Relaxed structures from a DFT study of C on O's site next to Y on Hf's site in HfZrO4 (Pc); polar orthorhombic phase, Hf and Zr in alternate (001) planes, at a 4-fold site of O

They can include metastable forms, forms that only their symmetry keeps from distorting, and reference structures, such as a clean host or a free molecule. Many lattices were held, and may come from another functional. Learned potentials proposed many of the starting structures, and made any amorphous part.

A supercell with the defect (1 C, 15 Hf, 63 O, 1 Y and 16 Zr atoms, charge -1), relaxed in r2SCAN:
96
Lattice="10.5309 0 -0.0159 -0.0154 5.0511 10.1562 5.2654 -10.1022 -0.008" pbc="T T T"
Hf 10.712 -8.957 -0.011
Hf 8.101 -6.201 0.011
Hf 13.368 -6.201 -0.011
Hf 5.471 -3.865 -0.006
Hf 10.713 -3.847 0.023
Hf 2.825 -1.139 0.001
O 6.706 -5.217 1.249
O 1.408 -0.175 1.238
O 6.683 -0.189 1.232
O 9.314 0.209 1.22
O 11.956 -5.245 1.278
O 9.341 -4.858 1.31
O 4.059 -4.847 1.259
O 4.05 0.197 1.26
O 5.942 -7.928 1.777
O 11.205 -7.948 1.791
O 8.569 -7.213 1.834
O 13.833 -7.211 1.763
O 5.938 -2.886 1.826
O 11.203 -2.888 1.843
O 8.554 -2.158 1.795
O 3.299 -2.143 1.832
Zr 5.092 -6.242 2.542
Zr 10.368 -6.248 2.541
Zr 7.749 -3.874 2.543
Zr 12.995 -3.861 2.527
Zr 5.074 -1.189 2.526
Zr 10.361 -1.169 2.52
Zr 7.726 1.197 2.496
Zr 2.432 1.195 2.578
O 9.042 0.14 3.725
O 6.465 -5.257 3.804
O 11.753 -5.251 3.805
O 9.101 -4.903 3.815
O 3.842 -4.818 3.814
O 1.254 -0.285 3.806
O 6.444 -0.173 3.758
O 3.85 0.202 3.821
O 7.179 -7.9 4.342
O 12.416 -7.933 4.333
O 15.012 -7.185 4.257
O 9.731 -2.274 4.259
O 9.808 -7.223 4.388
O 7.148 -2.956 4.383
O 12.439 -2.886 4.388
O 4.543 -2.174 4.377
Hf 7.972 -1.165 4.908
Hf 13.34 -6.252 5.031
Hf 10.683 -3.881 5.028
Hf 8.038 -6.234 5.059
Hf 5.407 -3.901 5.062
Hf 2.782 -1.158 5.074
Hf 5.408 1.168 5.069
Y 10.575 1.089 5.201
O 11.932 -5.294 6.325
O 6.661 -5.243 6.335
O 14.555 -4.908 6.317
O 9.274 -4.773 6.338
O 6.55 -0.234 6.272
O 4.017 0.216 6.343
O 12.04 -0.225 6.438
C 9.13 -0.395 6.508
O 8.663 2.729 6.79
O 5.97 -2.894 6.89
O 11.2 -2.946 6.852
O 3.339 -2.199 6.884
O 5.944 2.155 6.895
O 3.324 2.932 6.898
O 8.581 -1.803 6.952
O 0.725 2.163 7.094
Zr 10.367 -6.221 7.582
Zr 15.634 -6.239 7.613
Zr 12.992 -3.897 7.568
Zr 7.715 -3.82 7.607
Zr 5.078 -1.169 7.587
Zr 7.711 1.083 7.596
Zr 2.503 1.219 7.654
Zr 10.589 -1.255 7.773
O 6.526 -5.194 8.849
O 11.765 -5.239 8.87
O 14.382 -4.853 8.857
O 9.13 -4.833 8.876
O 6.498 -0.208 8.882
O 3.9 0.202 8.9
O 11.835 -0.122 8.974
O 9.162 0.24 9.008
O 7.178 -2.841 9.42
O 12.389 -2.802 9.357
O 4.529 -2.188 9.437
O 4.554 2.886 9.448
O 9.791 -2.211 9.517
O 1.938 2.212 9.534
O 7.185 2.184 9.464
O 9.835 2.924 9.48
Hf 5.434 -3.868 10.135
Hf 8.062 3.876 10.142

A supercell with the defect (1 C, 15 Hf, 63 O, 1 Y and 16 Zr atoms, charge -1), relaxed in HSE06:
96
Lattice="10.5309 0 -0.0159 -0.0154 5.0511 10.1562 5.2654 -10.1022 -0.008" pbc="T T T"
Hf 10.711 -8.951 -0.002
Hf 8.104 -6.209 0.02
Hf 13.368 -6.202 -0.006
Hf 5.473 -3.862 0.001
Hf 10.711 -3.847 0.032
Hf 8.077 -1.182 -0.003
Hf 2.826 -1.15 0.014
O 1.424 -0.161 1.244
O 6.701 -0.173 1.24
O 9.332 0.194 1.228
O 6.721 -5.205 1.253
O 11.971 -5.231 1.285
O 4.072 -4.86 1.265
O 9.355 -4.871 1.322
O 4.069 0.18 1.267
O 13.846 -7.229 1.745
O 5.955 -7.911 1.767
O 11.219 -7.929 1.779
O 8.585 -7.231 1.821
O 5.951 -2.87 1.813
O 11.217 -2.871 1.83
O 3.314 -2.16 1.821
O 8.569 -2.176 1.785
Zr 12.991 -3.859 2.538
Zr 5.076 -1.194 2.537
Zr 10.361 -1.172 2.531
Zr 7.723 1.205 2.505
Zr 10.365 -6.251 2.554
Zr 5.088 -6.245 2.552
Zr 7.747 -3.873 2.551
Zr 2.432 1.196 2.587
O 9.031 0.133 3.725
O 6.449 -5.245 3.807
O 11.738 -5.238 3.81
O 9.087 -4.912 3.821
O 3.828 -4.829 3.82
O 1.244 -0.273 3.808
O 6.434 -0.164 3.765
O 3.837 0.191 3.824
O 14.994 -7.198 4.242
O 7.169 -7.886 4.324
O 12.404 -7.92 4.317
O 9.725 -2.279 4.253
O 9.798 -7.233 4.372
O 7.137 -2.942 4.364
O 12.428 -2.875 4.371
O 4.533 -2.184 4.362
Hf 7.97 -1.159 4.916
Hf 13.34 -6.26 5.044
Hf 10.682 -3.873 5.039
Hf 8.035 -6.24 5.067
Hf 5.407 -3.896 5.071
Hf 2.779 -1.161 5.081
Hf 5.405 1.173 5.081
Y 10.569 1.089 5.208
O 11.942 -5.282 6.335
O 6.672 -5.232 6.341
O 14.566 -4.922 6.326
O 6.553 -0.222 6.28
O 4.023 0.205 6.35
O 9.283 -4.775 6.351
O 12.043 -0.215 6.442
C 9.129 -0.397 6.515
O 11.217 -2.929 6.842
O 8.674 2.712 6.78
O 5.985 -2.88 6.879
O 3.351 -2.214 6.87
O 8.595 -1.797 6.941
O 5.957 2.171 6.883
O 3.34 2.917 6.885
O 0.743 2.183 7.072
Zr 10.365 -6.221 7.592
Zr 15.63 -6.247 7.623
Zr 12.991 -3.895 7.58
Zr 7.706 -3.833 7.62
Zr 5.077 -1.172 7.593
Zr 7.711 1.078 7.604
Zr 2.499 1.221 7.658
Zr 10.586 -1.254 7.774
O 6.508 -5.182 8.851
O 11.748 -5.225 8.874
O 14.365 -4.867 8.862
O 9.113 -4.849 8.882
O 6.488 -0.198 8.882
O 3.889 0.192 8.9
O 11.823 -0.115 8.975
O 9.151 0.231 9.019
O 12.383 -2.791 9.343
O 7.171 -2.833 9.405
O 4.523 -2.197 9.42
O 4.547 2.874 9.432
O 9.784 -2.223 9.496
O 1.929 2.222 9.515
O 7.176 2.195 9.45
O 9.826 2.91 9.464
Hf 5.432 -3.86 10.147

A supercell with the defect (1 C, 15 Hf, 63 O, 1 Y and 16 Zr atoms, charge -1), relaxed in PBEsol:
96
Lattice="10.5309 0 -0.0159 -0.0154 5.0511 10.1562 5.2654 -10.1022 -0.008" pbc="T T T"
Hf 10.714 -8.96 -0.011
Hf 8.102 -6.199 0.009
Hf 13.371 -6.202 -0.011
Hf 5.472 -3.865 -0.007
Hf 10.713 -3.845 0.023
Hf 2.827 -1.137 0
O 1.409 -0.174 1.248
O 6.684 -0.188 1.24
O 9.315 0.207 1.228
O 6.705 -5.216 1.257
O 11.956 -5.244 1.285
O 9.341 -4.859 1.314
O 4.06 -4.849 1.267
O 4.051 0.196 1.269
O 5.946 -7.922 1.771
O 11.211 -7.943 1.787
O 8.573 -7.217 1.832
O 13.838 -7.216 1.76
O 5.943 -2.881 1.821
O 11.208 -2.885 1.841
O 8.561 -2.163 1.791
O 3.304 -2.149 1.826
Zr 5.091 -6.244 2.543
Zr 10.365 -6.247 2.539
Zr 7.746 -3.874 2.541
Zr 12.992 -3.864 2.527
Zr 5.069 -1.189 2.525
Zr 10.359 -1.168 2.522
Zr 7.723 1.196 2.496
Zr 2.426 1.196 2.581
O 9.04 0.141 3.728
O 6.462 -5.258 3.808
O 11.751 -5.253 3.807
O 9.099 -4.903 3.817
O 3.84 -4.822 3.818
O 1.246 -0.283 3.815
O 6.439 -0.171 3.761
O 3.844 0.201 3.825
O 7.172 -7.903 4.338
O 12.415 -7.936 4.328
O 15.013 -7.192 4.255
O 9.73 -2.271 4.256
O 9.806 -7.222 4.379
O 7.147 -2.958 4.373
O 12.438 -2.888 4.38
O 4.54 -2.174 4.37
Hf 7.969 -1.163 4.903
Hf 13.343 -6.256 5.03
Hf 10.683 -3.883 5.025
Hf 8.036 -6.236 5.058
Hf 5.408 -3.901 5.061
Hf 2.78 -1.158 5.074
Hf 5.406 1.169 5.068
Y 10.568 1.078 5.213
O 11.933 -5.292 6.331
O 6.663 -5.237 6.344
O 14.556 -4.911 6.324
O 9.276 -4.774 6.345
O 6.553 -0.231 6.28
O 12.038 -0.222 6.448
O 4.016 0.215 6.351
C 9.127 -0.41 6.514
O 11.207 -2.941 6.846
O 8.667 2.724 6.789
O 5.976 -2.884 6.883
O 3.343 -2.203 6.881
O 5.948 2.16 6.891
O 3.329 2.927 6.893
O 8.589 -1.796 6.953
O 0.73 2.17 7.087
Zr 10.363 -6.217 7.581
Zr 15.634 -6.235 7.611
Zr 12.99 -3.9 7.567
Zr 7.714 -3.813 7.606
Zr 5.074 -1.166 7.586
Zr 7.706 1.086 7.593
Zr 2.499 1.221 7.656
Zr 10.594 -1.259 7.78
O 6.527 -5.191 8.851
O 11.765 -5.24 8.872
O 14.381 -4.852 8.86
O 9.131 -4.831 8.879
O 6.494 -0.207 8.885
O 3.897 0.203 8.904
O 11.834 -0.12 8.98
O 9.16 0.238 9.004
O 12.387 -2.802 9.348
O 7.179 -2.842 9.414
O 4.529 -2.187 9.43
O 4.554 2.888 9.44
O 9.792 -2.21 9.516
O 1.938 2.213 9.527
O 7.188 2.18 9.458
O 9.836 2.926 9.472
Hf 5.435 -3.868 10.134
Hf 8.064 3.876 10.141

A supercell with the defect (1 C, 15 Hf, 63 O, 1 Y and 16 Zr atoms, charge -1), relaxed in RPBE:
96
Lattice="10.5309 0 -0.0159 -0.0154 5.0511 10.1562 5.2654 -10.1022 -0.008" pbc="T T T"
Hf 8.099 -6.196 -0.002
Hf 13.371 -6.204 -0.016
Hf 10.716 -3.845 0.011
O 6.688 -5.232 1.247
O 1.393 -0.187 1.237
O 6.664 -0.204 1.228
O 9.296 0.225 1.216
O 11.938 -5.258 1.272
O 4.045 -4.835 1.257
O 9.323 -4.843 1.298
O 4.031 0.214 1.258
O 11.193 -7.96 1.813
O 5.931 -7.938 1.791
O 13.82 -7.198 1.791
O 5.927 -2.898 1.847
O 3.287 -2.132 1.849
O 8.54 -2.143 1.82
O 8.555 -7.201 1.853
O 11.192 -2.899 1.859
Zr 5.09 -6.241 2.535
Zr 10.362 -6.243 2.526
Zr 7.743 -3.879 2.532
Zr 12.99 -3.866 2.514
Zr 5.069 -1.184 2.511
Zr 10.359 -1.162 2.509
Zr 7.722 1.19 2.486
Zr 2.426 1.193 2.573
O 6.45 -0.184 3.745
O 9.056 0.159 3.722
O 6.476 -5.271 3.795
O 11.764 -5.267 3.793
O 9.112 -4.891 3.802
O 3.851 -4.807 3.802
O 1.254 -0.294 3.801
O 3.857 0.213 3.81
O 15.043 -7.17 4.282
O 9.754 -2.252 4.27
O 9.826 -7.203 4.401
O 7.175 -2.983 4.405
O 12.458 -2.907 4.401
O 4.563 -2.155 4.39
O 7.175 2.144 4.359
O 1.925 2.173 4.373
Hf 7.978 -1.167 4.894
Hf 13.343 -6.253 5.02
Hf 8.036 -6.237 5.049
Hf 10.684 -3.885 5.017
Hf 5.407 -3.902 5.053
Hf 2.782 -1.158 5.063
Hf 5.409 1.168 5.058
Y 10.568 1.079 5.203
O 6.645 -5.259 6.334
O 11.92 -5.306 6.318
O 14.541 -4.896 6.314
O 9.258 -4.765 6.33
O 6.543 -0.247 6.266
O 4.005 0.227 6.339
O 12.024 -0.233 6.429
C 9.121 -0.387 6.503
O 8.652 2.741 6.81
O 11.187 -2.958 6.87
O 5.959 -2.903 6.908
O 3.327 -2.188 6.905
O 5.933 2.144 6.914
O 3.308 2.942 6.918
O 8.577 -1.797 6.961
O 11.232 2.141 7.101
Zr 10.363 -6.217 7.57
Zr 15.63 -6.237 7.602
Zr 12.988 -3.902 7.558
Zr 7.714 -3.821 7.591
Zr 5.075 -1.164 7.578
Zr 7.711 1.081 7.582
Zr 2.499 1.215 7.643
Zr 10.586 -1.248 7.761
O 6.54 -5.21 8.839
O 14.394 -4.839 8.846
O 11.777 -5.257 8.858
O 9.143 -4.814 8.863
O 6.505 -0.222 8.873
O 3.908 0.217 8.891
O 11.846 -0.136 8.964
O 9.172 0.252 8.984
O 7.198 -2.86 9.427
O 12.412 -2.831 9.379
O 4.549 -2.167 9.451
O 9.814 -2.185 9.535
O 1.96 2.192 9.546
O 7.207 2.16 9.479
O 4.574 2.911 9.464
O 9.854 2.948 9.498
Hf 5.436 -3.871 10.123
Hf 10.698 -3.908 10.134
Hf 5.455 1.186 10.142
Hf 2.81 3.917 10.146
Hf 8.061 3.876 10.134
